Calculated properties

When Cd2P2Se6 (R-3) is calculated with DD-r2SCANH with spin-orbit coupling, the calculated E_g is 2.45 eV. As measured, it has a band gap of 2.28 eV (rhombohedral).
When Sc7Hg2Te2 (scandium mercury telluride) (#44) is calculated with HSE, the calculated E_g is 0.00 eV.
When the Ca-Cu-Zn compound Ca2Cu2Zn15 (#166) is calculated with GGA-PBEsol, the calculated E_g is 0.00 eV.
We ran HSEsol on YAg16Ga8Al7Te32 (#82) and found that its calculated E_g is 1.64 eV.
We ran evGW0 on Mg2GeO4 (Fd-3m) and found that its calculated E_g is 6.94 eV. In experiments on Mg2GeO4 (spinel, Fd-3m), the optical gap is 5.1 eV (film, spectroscopic ellipsometry).
We ran HSE on Lu2Te3 (lutetium telluride) (#70) and found that its calculated E_g is 1.10 eV.
We ran HSE on GeSi3O8 (#71) and found that its calculated E_g is 6.05 eV.
We ran HSE on MgCd3Te4 (magnesium cadmium telluride) (#121) and found that its calculated E_g is 2.01 eV.
We ran r2SCANh on Ba24Ge7ReO40 (#119) and found that its calculated E_g is 2.20 eV.
We ran r²SCAN on NaGaTe2 (sodium gallium telluride) (#140) and found that its calculated E_g is 0.54 eV.
We ran r²SCAN on V3AsTe3 (#176) (spin polarization neglected) and found that its calculated E_g is 0.00 eV.
We ran HSE on Ca2Ge7O16 (#117) and found that its calculated E_g is 5.06 eV. As measured, Ca2Ge7O16 (P-4b2) has an optical gap of 5.5 eV (powder, diffuse reflectance).
When Tl2S3 (thallium sulfide) (#169) is calculated with HSE, the calculated E_g is 1.17 eV.
When Mo11OsSi24 (molybdenum osmium silicide) (#1) is calculated with r²SCAN, the calculated E_g is 0.00 eV.
We ran PBE0 on TiSnF6 (titanium tin fluoride) (#225) and found that its calculated E_g is 4.94 eV.
When BaMn2Si2 (barium manganese silicide) (#139) is calculated with r²SCAN, the calculated E_g is 0.00 eV.